Simulation summary

trigonal LaAuZnBi2 (space group P3m1, no. 156) by PET-OMat-S (machine-learned potential) (remark: without LO-TO splitting) -> maximum zone-center phonon frequency (no LO-TO splitting) 147 1/cm